Calculated properties

- LaMgAg2In2 (P-3m1), keeping the SrMgAg2In2 lattice: SG4 average DOS within approximately ±0.2 eV of the Fermi level 0.612 states/eV per atom
- Ti3Zn2Si (P4/mmm), keeping the Ti3Zn2Ga lattice: DFT-HSE06 average DOS within approximately ±0.2 eV of the Fermi level 0.650 states/eV per atom
- Ti2Si3 (Fdd2): DFT-r2SCAN average DOS within approximately ±0.2 eV of the Fermi level 0.555 states/eV per atom
- WHfSi2 (Imm2): DFT-r2SCAN average DOS within approximately ±0.2 eV of the Fermi level 0.367 states/eV per atom, mean Fermi velocity ⟨vF⟩ 5.230 10⁵ m/s, polarization-averaged intraband plasma energy 4.304 eV, product of resistivity and electron mean free path, averaged over directions 15.91 10⁻¹⁶ Ω m²
- In3Pb (Pm-3m): BEEF-vdW (remark: doubtful) average DOS within approximately ±0.2 eV of the Fermi level 0.404 states/eV per atom, mean Fermi velocity ⟨vF⟩ 10.44 10⁵ m/s
- fluorite-type PtAl2 (Fm-3m), -2.4% uniaxial strain along [111]: DFT-r2SCAN average DOS within approximately ±0.2 eV of the Fermi level 0.375 states/eV per atom, mean Fermi velocity ⟨vF⟩ 10.29 10⁵ m/s, E(ε) − E(0) 3.977 meV per atom, uniaxial stress σ (positive in tension) -3.070 GPa
- RhNiAs (F-43m): LDA (VWN) average DOS within approximately ±0.2 eV of the Fermi level 0.608 states/eV per atom, mean Fermi velocity ⟨vF⟩ 4.165 10⁵ m/s
- La2NiP2 (I4/mmm): DFT-r2SCAN average DOS within approximately ±0.2 eV of the Fermi level 0.259 states/eV per atom